Computed values

* Ru (0001), bare, reaction [C6H17N2Si]* + MoO2Cl2 → Cl* + [C6H17N2Si]MoO2Cl* at a full inhibitor layer of bis(dimethylamino)dimethylsilane (bound by SiMe2(NMe2)2 → SiC6H17N2* + ½ H2; 1.9 per nm²), lateral cell area 1.57 nm², under 10 Pa of gas: transition-state theory on r²SCAN+rVV10 (remark: not checked against measurements; from a constrained structure, not a true saddle; the adsorbed precursor is ionized, so this holds only at about one per cell; the product can fall back, so it assumes a further step that takes 1 s; with estimated vibrations) log10(net TOF / s⁻¹) at 250 °C, without competing reactions -3.7, log10(net TOF / s⁻¹) at 400 °C, without competing reactions -5.9, log10(net TOF / s⁻¹) at 550 °C, without competing reactions -7.3
* In-for-Sn substitution in suspended single-layer SnSe with puckered (phosphorene-like) structure: r²SCAN+rVV10 + SOC (remark: such values missed their lab check) (1+/1−) CTL above the VBM 0.49 eV, (1+/1−) CTL below the CBM 0.81 eV, CTL (+1/-1) w.r.t. vacuum -4.15 eV
* gaseous WO2(OH), name: hydroxodioxotungsten: ωB97X-D3(BJ) W Hirshfeld charge 0.82 e, Hirshfeld partial charge of each terminal O ligand at the W center -0.35 e, Hirshfeld charge on the OH ligand -0.11 e, Hirshfeld ρs(W) 0.98, Hirshfeld spin population of each monatomic O ligand on the central W 0, integrated spin density on the OH ligand (Hirshfeld partitioning) 0.01
* an N vacancy near the interface of Si3N4 on the polar faces of GaN, 0.8 Å into the GaN from interface 2, the N face, (000-1), of GaN against Si3N4, total charge +1, reaction: the N vacancy + H2 → 2 H on its cations: r2SCAN (remark: one path at one site in one model; the H2 is bound to the site; the start is hardly a minimum; only H's modes are counted, with one too many at the saddle; not checked against measurements) zero-point energy correction to the forward activation energy, with hydrogen -0.038 eV, zero-point energy contribution to the forward reaction barrier for deuterium -0.027 eV, ΔZPE of the reverse barrier with hydrogen -0.054 eV, ZPE correction to the reverse activation energy (D) -0.038 eV, ZPE(final state) − ZPE(initial state), H isotope 0.017 eV, zero-point vibrational energy (ZPVE) correction to the energy of reaction, deuterium case 0.012 eV
* (101) face of alpha-cristobalite SiO2 carrying 4.9 hydroxyls per square nanometre as single silanols, Ru atom (in C7H5O2Ru; bonded to 7 C, and to O of the surface) of the adsorbed product of the step O-H* + RuCpEt(CO)2 → O-Ru(C5H5)(CO)2* + C2H6, adsorbed at an areal density of 0.61/nm²: PBEsol ΔSCF on r²SCAN+rVV10 geometries (remark: not checked against measurements; the product may have lower forms; less sure for a transition metal in a compound) core-level Ru 3d5/2 binding-energy shift (relative to Ru bonded to 8 C in gaseous RuCpEt(CO)2) 1.10 eV
* a-In–Ga–Zn–O with cation ratio In:Ga:Zn = 10:1:1, O atom (neighbours In at 2.07 Å (which has 5 O), In at 2.10 Å (6 O), In at 2.10 Å (6 O)), quenched structure 2, no defects, broadening of 1 eV, energy axis shifted so the ZnO peak matches experiment: r²SCAN with half a core hole (remark: not checked against measurements; a learned potential made the glass) σ_peak (O K-edge absorption, 1st of 2 peaks) 1.10 Mb, O K-edge absorption cross section at the 2nd of 2 peaks 1.20 Mb
* Al(CH3)* → Al* + CH3* on the Al/Ir-terminated IrAl(110) surface: RPBE//rev-vdW-DF2 (remark: the barrier may be too low, as DFT didn't follow the whole path) intrinsic activation energy of the surface step, from the adsorbed reactant 1.93 eV
* amorphous In-Zn oxide (In:Zn = 1:1), Zn atom (neighbours O at 1.92, 1.97, 2.00 and 2.12 Å; H at 1.76 Å; nearest metal Zn at 2.88 Å; 1.76 Å from the defect) at interstitial H (charge 0; as H on metal; nearest metals Zn at 1.8 Å, Zn at 1.8 Å, In at 3.6 Å, In at 3.6 Å and Zn at 3.6 Å): r2SCAN (remark: a learned potential made the glass; this form is never the stable one in HSE06) s contribution to the local spin moment in the PAW sphere -0.013 electrons, on-site p spin magnetisation within the PAW radius 0.001 electrons, d-orbital spin population in the atom's PAW sphere 0.084 electrons
* gaseous SiH3(OH)⁺, doublet, cation of: silanol: ωB97X-D3(BJ) zero-point energy 0.930 eV, lowest harmonic wavenumber ν̃_min 368 cm⁻¹, largest harmonic wavenumber 3854 cm⁻¹
* dissociation of adsorbed SiH3OH into adsorbed SiH2OH and adsorbed H on the Ru/Si-terminated (110) surface of CsCl-type RuSi: optB88-vdW//rev-vdW-DF2 (remark: the same calculation in rev-vdW-DF2 missed its lab check; it probably has a faster way to split) intrinsic activation energy of the surface step, from the adsorbed reactant 0.35 eV, transition-state level on the energy profile, with the gas-phase reactant as zero -1.21 eV
* vanadium mononitride (P-6m2, no. 187): r2SCAN average Bader charge of V 1.49 e, average Bader charge of N -1.49 e
* aluminum (Fm-3m, no. 225), free-standing 3.91 nm thick (111) film, number of atomic layers N = 17: r2SCAN (remark: this method missed its lab check on elements' work functions) workfunction ϕ 4.10 eV